Calculated properties

Calculations on a (111) thin film of YIn$_{3}$ (t ≈ 10 Å, outermost In atoms replaced with Tl) with GGA-PBE yield a workfunction of 3.82 eV. Calculations on the (11-20) surface of HfMoN2 in P-6m2 (5.9 Å film) with GGA-PBEsol yield a workfunction of 4.00 eV. With r²SCAN, we obtain for the (001) surface of PtGa in P213 (9.9 Å film) a workfunction of 4.64 eV. With GGA-PBE, we obtain for Pd$_{2}$GeSi (100) in Pmn2$_{1}$ (film thickness 3.5 Å) a workfunction of 4.64 eV. Calculations on a neutral Se monovacancy (next to 1 Ti and 2 Zr) in a sheet of ZrTiSe$_{2}$Te$_{2}$ (36 atoms per supercell) with GGA-PBE (remark: doubtful) yield a workfunction of 4.91 eV. Calculations on HfRuTiN$_{3}$ (010) in Imm2 (film thickness 6.2 Å) with GGA-PBEsol yield a workfunction of 3.35 eV. Calculations on Si$_{2}$CGe (010) in Cm (film thickness 5.1 Å) with GGA-PBEsol yield a workfunction of 5.13 eV. Calculations on the (110) surface of VFeSb in F-43m (10.2 Å film) with WC (remark: doubtful) yield a workfunction of 4.07 eV.